Computed values

ωB97M-V//ωB97X-D3(BJ) run on the gas-phase ion-pair formation e⁻ + Hnacnac → CH3NC(CH3)CHC(CH3)NH⁺ (rearranged) + CH3⁻ + e⁻, parent molecule: N,N'-dimethyl-2,4-pentanediimine (enamine) (remark: not checked against measurements) finished: thermodynamic threshold (T = 0 K) = 7.74 eV
CCSD(T)//ωB97X-D3(BJ) run on electron-impact cracking of CF3OCH3 gas to CH3OCF2⁺ + F + 2e⁻, parent molecule: methyl trifluoromethyl ether finished: thermodynamic threshold (T = 0 K) = 12.68 eV
PBE0-D3(BJ)//ωB97X-D3(BJ) run on the gas-phase dissociative electron attachment e⁻ + Si(CH2tBu)(OMe)3 → Si(OMe)3⁻ + CH2tBu (remark: not checked against measurements) finished: thermodynamic threshold (T = 0 K) = 2.55 eV
CCSD(T)//ωB97X-D3(BJ) run on gas-phase dissociative electron attachment e⁻ + GeMeBr2 → GeMeBr⁻ + Br (remark: not checked against measurements) finished: thermodynamic threshold (T = 0 K) = 0.85 eV
PBE0-D3(BJ)//ωB97X-D3(BJ) run on gas-phase dissociative electron attachment e⁻ + AsH(NMe2) → As(NMe2)⁻ + H (remark: not checked against measurements) finished: thermodynamic threshold (T = 0 K) = 2.06 eV
ωB97M-V//ωB97X-D3(BJ) run on gas-phase ion-pair formation e⁻ + MoCp2Br → MoCpBr⁺ + Cp⁻ + e⁻ (remark: not checked against measurements) finished: thermodynamic threshold (T = 0 K) = 8.51 eV
ωB97M-V//ωB97X-D3(BJ) run on gas-phase ion-pair formation e⁻ + PH2(OtBu) → PH(OtBu)⁺ + H⁻ + e⁻ (remark: not checked against measurements) finished: thermodynamic threshold (T = 0 K) = 9.77 eV
PBE0-D3(BJ)//ωB97X-D3(BJ) run on dissociative electron capture by gaseous VOCl2 to give VCl2 + O⁻ (remark: not checked against measurements) finished: thermodynamic threshold (T = 0 K) = 4.14 eV
PBE0-D3(BJ)//ωB97X-D3(BJ) run on gas-phase dissociative ionization e⁻ + Pd(allyl)2 → Pd(allyl)⁺ + allyl + 2 e⁻ (remark: not checked against measurements) finished: thermodynamic threshold (T = 0 K) = 9.27 eV
r2SCAN-D4//ωB97X-D3(BJ) run on gas-phase dissociative electron attachment e⁻ + Rh(iPr-amd)(CO) → Rh(CO)⁻ + iPr-amd, iPr-amd: N,N'-diisopropylacetamidinato (remark: not checked against measurements) finished: thermodynamic threshold (T = 0 K) = 1.96 eV
PBE0-D3(BJ)//ωB97X-D3(BJ) run on electron-impact cracking of MoF5(NH2) gas to MoF4(NH2)⁺ + F + 2e⁻ (remark: not checked against measurements) finished: thermodynamic threshold (T = 0 K) = 12.53 eV
r2SCAN-D4//ωB97X-D3(BJ) run on dissociative electron attachment to gas-phase AsH(vinyl) yielding C2H3⁻ and neutral AsH (remark: not checked against measurements) finished: thermodynamic threshold (T = 0 K) = 2.47 eV